Calculated properties

Ca4MgTe4S (Immm) by HSE06 => calculated VBM–CBM gap 2.48 eV
C8H8N2Se2 (C2/c), under 3 GPa pressure by revPBE0 => calculated VBM–CBM gap 2.22 eV
KHgF3 (Pm-3m) by PBEsol (remark: doubtful) => calculated VBM–CBM gap 0.54 eV
Cu2HgSiS4 (I-42m), under 6 GPa pressure by r2SCAN+D3(BJ) => calculated VBM–CBM gap 1.00 eV
LaZrN2 (R-3m), biaxial ε∥ = +2.25%, (0001) plane by HSE06 => calculated VBM–CBM gap 0.00 eV
CdPb3Zn2O6 (Cmm2) by evGW@r2SCAN => calculated VBM–CBM gap 1.92 eV
Nb4PbC2 (R-3m), in the Nb4GaC2 lattice by r2SCAN => calculated VBM–CBM gap 0.00 eV
SrZnC2O6 (R-3) by HSE06 => calculated VBM–CBM gap 6.05 eV
Si2C3 (Imm2), at 3 GPa by HSE06 => calculated VBM–CBM gap 0.00 eV
Hf3PtSe8 (P-3m1), biaxial ε∥ = -3%, (0001) plane by rev-vdW-DF2 => calculated VBM–CBM gap 0.00 eV
NaUO4 (R-3m), biaxial ε∥ = +1.2%, (0001) plane by HSE12s => calculated VBM–CBM gap 0.00 eV
AgCu2O4 (Imma) by r2SCAN => calculated VBM–CBM gap 0.00 eV